formula & space group & system & functional & remark & result \\
\hline
Sn$_{8}$AuPd(010) & C222, No. 21 & film thickness 17.4 Å & PBEsol & - & specific surface energy 0.47 J/m2 \\
LaAsTe & Pnma & (010) surface, 4.1 Å film & PBEsol & - & specific surface energy 0.81 J/m2 \\
CdV$_{2}$O$_{6}$ (cadmium metavanadate) & C2/m, No. 12 & (010) slab, film thickness 7.2 Å & SCAN & - & E$_{vac}$ − E$_{VBM}$ 7.78 eV \\
Zn$_{2}$CdS$_{2}$Se & I$\bar{4}$m2, No. 119 & - & r²SCAN & - & cell parameter a 3.976 Å; c 17.09 Å \\
TaSi$_{5}$C$_{6}$ & P3m1, No. 156 & - & PBEsol & doubtful: the average over energy may be far from the value at the Fermi level itself, and can even change the other way & density of states N(E) averaged over approximately E$_{F}$ ± 0.4 eV 0.183 states/eV per atom \\
GeSi$_{2}$N$_{4}$(001) & P2$_{1}$/m, No. 11 & film thickness 13.6 Å & HSE06@PBE & - & calculated VBM–CBM gap 4.45 eV \\
tetragonal zirconium trialuminide(100) & - & film thickness 6.0 Å & PBEsol & - & specific surface energy 1.89 J/m2 \\
ordered LiZnAs$_{0.75}$P$_{0.25}$ & P$\bar{4}$3m, No. 215 & - & r²SCAN & - & conduction-band effective mass 0.29 mₑ \\
SnPb$_{2}$SSe$_{2}$ & P3m1, No. 156 & - & PBE & - & cell parameter a 4.303 Å; c 10.59 Å; crystallographic density D$_{x}$ 7.070 g/cm3; mean nearest-neighbor separation 2.993 Å; shortest interatomic distance 2.959 Å \\
HgZnS2 & Cm & neutral Zn vacancy, under +0.5% of biaxial strain in the (10-10) plane (on the ordered crystal's own axes), 32-atom cell, from the pure elements & PET-OMat-S+D3(BJ) (machine-learned potential) & - & formation enthalpy 3.39 eV \\
ZrHf$_{2}$CN$_{2}$(10$\bar{1}$0) & P$\bar{3}$m1, No. 164 & film thickness 8.4 Å & optB88-vdW & - & density of states N(E) averaged over approximately E$_{F}$ ± 0.2 eV 0.327 states/eV per atom \\
HfZr2CN2 & P-3m1 & - & r²SCAN & - & density of states N(E) averaged over approximately E$_{F}$ ± 0.4 eV 0.277 states/eV per atom \\
CrMoO$_{5}$S & Pm, No. 6 & - & PET-OMat-S+D3(BJ) (machine-learned potential) & - & bulk modulus K 19 GPa \\
tetragonal STO(100) & - & film thickness 5.6 Å & rigid-ion Morse (force field) & doubtful & specific surface energy 1.35 J/m2 \\
ordered In$_{0.5}$Ga$_{0.5}$Se & R3m, No. 160 & - & PET-OMAD-S+D3(BJ) (machine-learned potential) & - & arithmetic mean of the Voigt and Reuss shear moduli 18.03 GPa; polycrystalline Young's modulus (Hill) 46.40 GPa; elastic tensor component C$_{11}$ 79.35 GPa; elastic tensor component C$_{12}$ 27.35 GPa; elastic tensor component C$_{13}$ 16.60 GPa; elastic tensor component C$_{33}$ 54.45 GPa \\
RuLi$_{2}$Sb$_{2}$ & Cmcm, No. 63 & tin dopant on an antimony site, x_Sn = 12.5% & PBEsol & - & density of states N(E) averaged over approximately E$_{F}$ ± 0.4 eV 0.508 states/eV per atom \\